The reaction [C5HF6O2]* + HfCl4 → Cl* + [C5HF6O2]HfCl3* at a full inhibitor layer of hexafluoroacetylacetone (enol) (bound by Hhfac + OH* → C5HO2F6* + H2O; 2.5 per nm²), less one molecule per cell, on a-HfO2 with a surface OH coverage of 6.7 per nm² (1.19 nm² cell) was studied in HSE06-D3(BJ)//r2SCAN+rVV10 (remark: not checked against measurements; a lower path may exist; one patch of a glass that a learned potential made; the reference layer relaxed to a lower form; the top may be a constrained point on the way into the layer; the top of the way in, as none of the reaction's own was located), where its transition-state energy (relative to the separated reactants) equals -0.67 eV.